Calculated properties

According to RPBE on rescaled PBEsol geometries, an atomic C adsorbate on the (111)-oriented surface of Co [Fm-3m, cubic] (unreconstructed stepped (332) surface, 11.3 Å wide terraces, close-packed B steps with triangular microfacets, C adsorbed in hcp hollows at the terrace center every 7.3 Å parallel to the step, each bound to 3 terrace Co) has a C site moment, m(C) of 0.1 μ_B.